NaLiMg₄In₂Se₈ in Pm, no. 6 was studied in PBEsol, where its mean electron effective mass equals 0.16 m_e.
ScInCrF₆ in C2, no. 5 was studied in r2SCAN (remark: doubtful), where its mean electron effective mass equals 3.64 m_e.
Within r2SCAN, Mg3Mn2SnBr18 in P-1 (remark: doubtful) is found to have a mean electron effective mass of 1.52 m_e.
In₂GaAl₂B₃P₈ in P222, no. 16 was studied in PBEsol, where its mean electron effective mass equals 0.35 m_e.
Within r2SCAN, Hf4PdPtNi2Si4 in Pm is found to have a mean electron effective mass of 0.83 m_e.
La₃LuAl₄O₁₂ in Im3̄m, no. 229 was studied in HSE06, where its mean electron effective mass equals 0.45 m_e.
Ca₂HgBr₆ in C2/m, no. 12 was studied in LDA, where its mean electron effective mass equals 0.37 m_e.
Within r2SCAN, AgInSeTe in Cc, no. 9 is found to have a mean electron effective mass of 0.06 m_e.
LiBa2AlS4 in P21/m was studied in r²SCAN+D4, where its mean electron effective mass equals 0.50 m_e.
Within PBEsol, Li₈Te₃SeO₁₆ in P2, no. 3 is found to have a mean electron effective mass of 0.74 m_e.
Within r²SCAN+D3(BJ), RbScO₂ in I4̄2d, no. 122 is found to have a mean electron effective mass of 0.46 m_e.
Within r2SCAN, Sc₈Te₉Se₃ in Pm, no. 6 is found to have a mean electron effective mass of 0.87 m_e.
Ca4BiTe2Br in I4/mmm was studied in rev-vdW-DF2 (remark: doubtful), where its mean electron effective mass equals 0.36 m_e.
Within rVV10, Bi₃Sb₃S₂Te₇ in P1, no. 1 is found to have a mean electron effective mass of 0.17 m_e.
Within BEEF-vdW, NiSeS₅F₂ in P1, no. 1 is found to have a mean electron effective mass of 1.31 m_e.
Cd₄ZnSeTe₄ in Cm, no. 8 was studied in PBEsol, where its mean electron effective mass equals 0.06 m_e.